Relaxed structures from a DFT study of interstitial H in WS2 (P63/mmc)

They can include metastable forms and reference structures, such as a clean host or a free molecule. Learned potentials proposed many of the starting structures, and made any amorphous part.

A periodic cell (HS80W40, net moment 1 μB), relaxed in HSE06:
121
Lattice="6.306 -10.9223 0 3.153 0 12.323 -11.0355 -8.1917 0" pbc="T T T"
H -3.753 -10.579 0.452
S -4.637 -10.067 1.424
S -3.157 -18.204 1.543
S -4.732 -15.476 1.532
S -1.579 -15.479 1.536
S -3.144 -12.759 1.53
S -6.32 -12.746 1.525
S -0.001 -12.746 1.531
S 3.148 -12.743 1.53
S -1.561 -10.016 1.528
S 1.577 -10.013 1.531
S 4.726 -10.012 1.532
S -3.16 -7.271 1.525
S -0.002 -7.281 1.527
S 3.148 -7.282 1.529
S -4.737 -4.555 1.534
S -1.581 -4.548 1.529
S 1.574 -4.545 1.532
S -0.003 -1.818 1.533
S -7.877 -9.998 1.55
S -6.316 -7.297 1.551
W -4.736 -17.292 3.089
W -1.583 -17.289 3.099
W -6.31 -14.561 3.082
W -3.155 -14.567 3.089
W -0.005 -14.564 3.089
W -7.884 -11.827 3.086
W -4.726 -11.837 3.064
W -1.576 -11.834 3.085
W 1.573 -11.833 3.085
W 4.723 -11.833 3.086
W -9.47 -9.102 3.097
W -6.342 -9.083 3.15
W -3.148 -9.106 3.063
W 0.002 -9.1 3.085
W 3.15 -9.101 3.085
W -4.736 -6.377 3.087
W -1.58 -6.371 3.08
W 1.572 -6.37 3.082
W -3.158 -3.641 3.084
W -0.005 -3.639 3.085
S -3.164 -18.201 4.648
S -4.737 -15.47 4.641
S -1.582 -15.467 4.648
S -6.306 -12.739 4.631
S -3.161 -12.738 4.636
S -0.003 -12.742 4.642
S 3.148 -12.744 4.639
S -4.726 -10.016 4.619
S -1.583 -10.008 4.634
S 1.575 -10.011 4.64
S 4.723 -10.012 4.641
S -3.155 -7.286 4.63
S -0.004 -7.279 4.637
S 3.149 -7.278 4.636
S -4.731 -4.552 4.639
S -1.582 -4.553 4.636
S 1.573 -4.551 4.637
S -0.014 -1.823 4.644
S -7.91 -10.019 4.668
S -6.314 -7.259 4.669
S -1.576 -17.295 7.688
S -3.153 -14.567 7.683
S 0.002 -14.567 7.684
S 3.154 -14.563 7.686
S -4.732 -11.832 7.683
S -1.576 -11.835 7.68
S 1.58 -11.834 7.681
S 4.732 -11.833 7.687
S -6.305 -9.102 7.686
S -3.154 -9.101 7.682
S 0.002 -9.1 7.679
S 3.157 -9.101 7.683
S 6.308 -9.103 7.687
S -4.728 -6.372 7.686
S -1.578 -6.368 7.682
S 1.58 -6.367 7.682
S 4.731 -6.371 7.685
S 0.001 -3.639 7.687
S 3.154 -3.639 7.687
S 1.577 -0.91 7.689
W -1.576 -15.474 9.239
W 1.578 -15.474 9.24
W -3.156 -12.745 9.233
W 0.003 -12.744 9.234
W 3.154 -12.743 9.239
W -4.728 -10.013 9.239
W -1.576 -10.012 9.232
W 1.58 -10.013 9.233
W 4.731 -10.012 9.24
W 7.884 -10.012 9.243
W -6.304 -7.282 9.241
W -3.151 -7.282 9.239
W 0.001 -7.277 9.232
W 3.154 -7.281 9.238
W 6.307 -7.282 9.24
W -1.576 -4.551 9.24
W 4.73 -4.551 9.24
W 1.578 -4.55 9.24
W 0.001 -1.82 9.242
W 3.155 -1.82 9.242
S -1.574 -17.293 10.796
S -3.152 -14.562 10.792
S 0.002 -14.562 10.792
S 3.154 -14.563 10.794
S -4.727 -11.833 10.793
S -1.577 -11.838 10.78
S 1.576 -11.831 10.79
S 4.73 -11.832 10.795
S -6.303 -9.102 10.795
S -3.15 -9.103 10.791
S 0.005 -9.097 10.78
S 3.153 -9.102 10.791
S 6.307 -9.101 10.795
S -4.726 -6.372 10.795
S -1.574 -6.372 10.792
S 1.577 -6.371 10.791
S 4.73 -6.372 10.793
S 0.001 -3.641 10.795
S 3.155 -3.641 10.795
S 1.578 -0.91 10.797

A periodic cell (HS80W40, charge +1), relaxed in HSE06:
121
Lattice="6.306 -10.9223 0 3.153 0 12.323 -11.0355 -8.1917 0" pbc="T T T"
S -3.155 -18.204 1.527
S -4.731 -15.473 1.527
S -1.578 -15.473 1.527
S -6.307 -12.743 1.527
S -3.154 -12.743 1.527
S -0.001 -12.743 1.527
S 3.152 -12.742 1.527
S -7.884 -10.012 1.527
S -4.731 -10.012 1.527
S -1.577 -10.012 1.528
S 1.576 -10.012 1.527
S 4.728 -10.012 1.527
S -6.308 -7.281 1.527
S -3.154 -7.281 1.527
S -0.001 -7.281 1.527
S 3.152 -7.281 1.527
S -4.731 -4.55 1.527
S -1.578 -4.551 1.527
S 1.575 -4.551 1.527
S -0.001 -1.82 1.527
W -4.73 -17.293 3.081
W -1.578 -17.293 3.081
W -6.307 -14.563 3.081
W -3.154 -14.563 3.081
W -0.001 -14.563 3.081
W -7.883 -11.832 3.081
W -4.731 -11.833 3.081
W -1.577 -11.833 3.081
W 1.576 -11.832 3.081
W 4.729 -11.832 3.081
W -9.46 -9.102 3.081
W -6.307 -9.102 3.08
W -3.154 -9.102 3.081
W 0 -9.102 3.081
W 3.153 -9.102 3.081
W -4.731 -6.371 3.081
W -1.577 -6.371 3.081
W 1.576 -6.371 3.081
W -3.154 -3.64 3.081
W -0.001 -3.64 3.08
S -3.154 -18.204 4.634
S -4.73 -15.473 4.635
S -1.578 -15.473 4.635
S -6.307 -12.743 4.634
S -3.154 -12.743 4.634
S -0.001 -12.743 4.634
S 3.152 -12.742 4.634
S -7.884 -10.012 4.634
S -4.731 -10.012 4.634
S -1.577 -10.012 4.634
S 1.576 -10.012 4.634
S 4.729 -10.012 4.634
S -6.307 -7.281 4.634
S -3.154 -7.281 4.634
S 0 -7.281 4.634
S 3.153 -7.281 4.634
S -4.73 -4.551 4.634
S -1.577 -4.55 4.634
S 1.576 -4.55 4.634
S -0.001 -1.82 4.634
S -1.571 -17.293 7.687
S -3.148 -14.565 7.687
S 0.007 -14.563 7.688
S 3.158 -14.558 7.685
S -4.73 -11.84 7.686
S -1.572 -11.843 7.68
S 1.586 -11.836 7.685
S 4.737 -11.831 7.686
S -6.309 -9.103 7.686
S -3.175 -9.118 7.675
S 0.031 -9.118 7.675
S 3.166 -9.104 7.686
S 6.314 -9.102 7.686
S -4.733 -6.367 7.679
S 1.59 -6.367 7.68
S 4.735 -6.375 7.687
S -1.571 -6.342 7.675
S 0.008 -3.634 7.686
S 3.156 -3.641 7.687
S 1.581 -0.908 7.686
W -1.57 -15.473 9.242
W 1.584 -15.473 9.242
W -3.149 -12.744 9.242
W 0.007 -12.742 9.242
W 3.16 -12.742 9.242
W -4.741 -10.022 9.242
W -1.572 -10.044 9.242
W 1.597 -10.021 9.242
W 4.74 -10.012 9.242
W 7.889 -10.012 9.242
H -1.572 -8.192 9.241
W -6.301 -7.282 9.242
W -3.175 -7.266 9.242
W 0.032 -7.267 9.242
W 3.158 -7.283 9.242
W 6.312 -7.283 9.242
W 1.581 -4.552 9.242
W 4.731 -4.556 9.242
W -1.57 -4.534 9.242
W 0.007 -1.817 9.242
W 3.153 -1.82 9.242
S -1.571 -17.293 10.797
S -3.147 -14.564 10.797
S 0.007 -14.563 10.796
S 3.158 -14.558 10.799
S -4.73 -11.84 10.798
S -1.571 -11.843 10.804
S 1.586 -11.836 10.799
S 4.737 -11.831 10.798
S -6.308 -9.103 10.798
S -3.174 -9.118 10.809
S 0.031 -9.117 10.809
S 3.167 -9.104 10.798
S 6.315 -9.102 10.798
S -4.732 -6.367 10.805
S 1.59 -6.367 10.804
S 4.735 -6.375 10.797
S -1.571 -6.342 10.809
S 0.008 -3.634 10.798
S 3.157 -3.641 10.797
S 1.582 -0.908 10.798

A periodic cell (HS80W40, charge +1), relaxed in HSE06:
121
Lattice="6.306 -10.9223 0 3.153 0 12.323 -11.0355 -8.1917 0" pbc="T T T"
H -4.727 -10.016 0.276
S -3.151 -18.209 1.527
S -4.724 -15.484 1.527
S -1.569 -15.479 1.527
S -6.313 -12.765 1.522
S -3.134 -12.764 1.523
S 0.008 -12.75 1.53
S 3.158 -12.749 1.529
S -7.897 -10.021 1.523
S -1.548 -10.021 1.523
S 1.589 -10.02 1.528
S 4.735 -10.02 1.528
S -6.306 -7.269 1.523
S -3.138 -7.267 1.523
S 0.011 -7.285 1.528
S 3.157 -7.293 1.527
S -4.722 -4.554 1.53
S -1.567 -4.55 1.528
S 1.582 -4.557 1.53
S 0 -1.826 1.528
S -4.723 -10.017 1.635
W -4.724 -17.301 3.083
W -1.572 -17.295 3.082
W -6.304 -14.574 3.082
W -3.144 -14.573 3.082
W 0.005 -14.57 3.084
W -4.723 -11.888 3.081
W -7.875 -11.838 3.083
W -1.57 -11.838 3.083
W 1.585 -11.838 3.084
W 4.734 -11.838 3.084
W -9.459 -9.109 3.082
W -6.343 -9.083 3.081
W -3.102 -9.082 3.081
W 0.015 -9.109 3.082
W 3.162 -9.11 3.084
W -4.722 -6.377 3.083
W -1.566 -6.369 3.082
W 1.586 -6.378 3.083
W -3.145 -3.645 3.084
W 0.007 -3.644 3.084
S -3.148 -18.21 4.637
S -4.724 -15.481 4.637
S -1.571 -15.48 4.639
S -6.304 -12.759 4.641
S -3.142 -12.758 4.642
S 0.007 -12.749 4.637
S 3.159 -12.748 4.64
S -7.887 -10.017 4.642
S -4.722 -10.018 4.596
S -1.558 -10.017 4.642
S 1.587 -10.019 4.639
S 4.737 -10.019 4.639
S -6.305 -7.279 4.642
S -3.139 -7.277 4.641
S 0.009 -7.286 4.637
S 3.159 -7.291 4.639
S -4.722 -4.556 4.637
S -1.567 -4.553 4.639
S 1.584 -4.556 4.637
S 0.003 -1.825 4.639
S -1.569 -17.297 7.687
S -3.146 -14.568 7.687
S 0.009 -14.567 7.686
S 3.162 -14.566 7.687
S -4.724 -11.837 7.685
S -1.568 -11.839 7.687
S 1.586 -11.837 7.686
S 4.738 -11.836 7.687
S -6.299 -9.106 7.686
S -3.147 -9.105 7.686
S 0.01 -9.104 7.687
S 3.162 -9.106 7.687
S 6.314 -9.106 7.687
S -4.721 -6.374 7.686
S -1.568 -6.373 7.686
S 1.585 -6.374 7.687
S 4.736 -6.376 7.687
S 0.008 -3.644 7.687
S 3.16 -3.645 7.687
S 1.584 -0.914 7.687
W -1.568 -15.477 9.241
W 1.585 -15.477 9.241
W -3.149 -12.748 9.24
W 0.012 -12.748 9.24
W 3.162 -12.747 9.241
W -4.724 -10.019 9.24
W -1.568 -10.016 9.234
W 1.587 -10.019 9.241
W 4.738 -10.016 9.241
W 7.891 -10.016 9.241
W -6.298 -7.285 9.24
W -3.144 -7.282 9.24
W 0.007 -7.282 9.241
W 3.16 -7.286 9.241
W 6.313 -7.286 9.241
W -1.568 -4.554 9.241
W 1.584 -4.554 9.241
W 4.736 -4.556 9.241
W 0.008 -1.824 9.241
W 3.16 -1.824 9.24
S -1.568 -17.297 10.794
S -3.146 -14.568 10.794
S 0.01 -14.568 10.794
S 3.162 -14.566 10.795
S -4.724 -11.838 10.794
S -1.568 -11.84 10.79
S 1.588 -11.838 10.795
S 4.739 -11.836 10.795
S -6.299 -9.106 10.794
S -3.148 -9.104 10.79
S 0.012 -9.104 10.79
S 3.163 -9.106 10.795
S 6.315 -9.106 10.795
S -4.721 -6.374 10.794
S -1.568 -6.372 10.795
S 1.586 -6.373 10.795
S 4.737 -6.376 10.795
S 0.009 -3.643 10.795
S 3.161 -3.644 10.795
S 1.585 -0.914 10.795

A periodic cell (HS80W40, charge -1), relaxed in HSE06:
121
Lattice="6.306 -10.9223 0 3.153 0 12.323 -11.0355 -8.1917 0" pbc="T T T"
H -3.569 -10.685 0.454
S -4.566 -10.108 1.329
S -3.151 -18.206 1.549
S -4.727 -15.474 1.53
S -1.572 -15.486 1.535
S -3.136 -12.76 1.519
S 0.006 -12.751 1.527
S -6.324 -12.739 1.525
S 3.151 -12.744 1.529
S -1.557 -10.021 1.517
S 1.579 -10.012 1.528
S 4.729 -10.011 1.531
S -3.167 -7.271 1.525
S -0.003 -7.282 1.525
S 3.15 -7.278 1.53
S -4.738 -4.564 1.538
S -1.581 -4.551 1.53
S 1.578 -4.54 1.537
S 0.006 -1.819 1.534
S -7.845 -9.987 1.562
S -6.309 -7.33 1.562
W -4.715 -11.808 3.037
W -3.168 -9.129 3.037
W -4.734 -17.29 3.089
W -1.578 -17.292 3.104
W -6.304 -14.558 3.079
W -3.15 -14.569 3.089
W -0.002 -14.565 3.089
W -7.886 -11.813 3.095
W -1.571 -11.836 3.074
W 1.576 -11.832 3.082
W 4.727 -11.833 3.084
W -9.465 -9.103 3.103
W 0.004 -9.101 3.084
W 3.151 -9.1 3.083
W -4.749 -6.381 3.096
W -1.58 -6.376 3.078
W 1.57 -6.369 3.082
W -3.158 -3.642 3.083
W -0.005 -3.641 3.086
W -6.321 -9.094 3.191
S -3.165 -18.199 4.649
S -4.735 -15.466 4.639
S -1.579 -15.466 4.65
S -6.297 -12.731 4.623
S -3.164 -12.73 4.621
S -0.002 -12.74 4.638
S 3.15 -12.743 4.636
S -4.707 -10.026 4.636
S -1.592 -10.009 4.62
S 1.576 -10.011 4.638
S 4.724 -10.011 4.638
S -3.157 -7.298 4.624
S -0.006 -7.281 4.635
S 3.152 -7.273 4.632
S -4.73 -4.553 4.64
S -1.584 -4.558 4.634
S 1.573 -4.551 4.638
S -0.013 -1.824 4.645
S -7.914 -10.019 4.682
S -6.315 -7.255 4.683
S -1.583 -17.292 7.687
S -3.159 -14.564 7.681
S -0.004 -14.562 7.684
S 3.148 -14.56 7.686
S -4.738 -11.828 7.681
S -1.581 -11.831 7.678
S 1.573 -11.83 7.681
S 4.725 -11.83 7.687
S -6.311 -9.099 7.684
S -3.16 -9.098 7.681
S -0.004 -9.098 7.678
S 3.151 -9.098 7.684
S 6.302 -9.1 7.686
S -4.734 -6.368 7.685
S -1.585 -6.365 7.68
S 1.574 -6.364 7.681
S 4.725 -6.367 7.684
S -0.005 -3.636 7.687
S 3.149 -3.637 7.686
S 1.571 -0.907 7.689
W -1.582 -15.471 9.238
W 1.572 -15.471 9.239
W -3.161 -12.741 9.23
W -0.004 -12.74 9.235
W 3.147 -12.739 9.239
W -4.734 -10.009 9.237
W -1.582 -10.009 9.233
W 1.572 -10.009 9.235
W 4.725 -10.009 9.241
W 7.878 -10.009 9.242
W -6.31 -7.279 9.239
W -3.158 -7.279 9.238
W -0.006 -7.275 9.229
W 3.148 -7.277 9.237
W 6.301 -7.279 9.239
W -1.582 -4.548 9.24
W 1.572 -4.547 9.239
W 4.725 -4.547 9.24
W -0.005 -1.817 9.242
W 3.149 -1.817 9.241
S -1.58 -17.29 10.795
S -3.158 -14.558 10.791
S -0.005 -14.559 10.792
S 3.148 -14.56 10.795
S -4.731 -11.829 10.793
S -1.585 -11.833 10.782
S 1.567 -11.826 10.793
S 4.723 -11.829 10.795
S -6.308 -9.099 10.794
S -3.157 -9.099 10.79
S -0.004 -9.093 10.782
S 3.147 -9.098 10.791
S 6.301 -9.098 10.795
S -4.733 -6.369 10.794
S -1.58 -6.37 10.792
S 1.57 -6.369 10.79
S 4.725 -6.368 10.793
S -0.005 -3.639 10.795
S 3.149 -3.638 10.795
S 1.573 -0.908 10.796
